Simulation summary

Task: estimate the hybrid DFT (HSE06) result for Y2Pt4InGa in P-3m1, No. 164.
Answer: bulk modulus B 134 GPa